{"formula": "non-crystalline In₂O₃", "case": "In atom (with a share of the trapped electrons; neighbours O at 2.05, 2.10, 2.24 and 2.38 Å; nearest metal In at 2.89 Å; 2.71 Å from the defect) at interstitial H (charge -1; as a hydroxyl; nearest metals In at 2.7 Å, In at 2.7 Å, In at 2.8 Å, In at 3.0 Å and In at 3.1 Å)", "xc": "r2SCAN ΔSCF", "remark": "not checked against measurements; a learned potential made the glass; it may ionize in a larger cell; metals trap two of the electrons, and in HSE06 such forms are almost never as stable as charge +1; without the cell's charged background, about 0.2 eV higher per unit of positive charge", "In 3d binding energy relative to the average for indium in the defect-free film [eV]": -0.30}
{"formula": "a-InGaZnO₄ (cooling rate 3 K/ps)", "case": "In atom (neighbours O at 2.05, 2.10, 2.16, 2.20 and 2.30 Å; nearest metal Zn at 3.02 Å), quenched sample no. 8, free of defects", "xc": "r2SCAN ΔSCF", "remark": "not checked against measurements; a learned potential made the glass", "In 3d binding energy relative to the average for indium in the defect-free film [eV]": 0.37}